Q: What does PBE give for SrTiO3 (P4mm)?
A: The mass per unit volume is 4.952 g/cm3, the average nearest-neighbour interatomic distance is 2.072 Å, the lattice parameter a is 3.928 Å, the cell length c is 3.987 Å and the mean distance d_avg of the 12 nearest atoms from the Sr site is 2.794 Å.
Measurements on SrTiO3 (Pm-3m) find a density of 5.13 g/cm³ (specific gravity).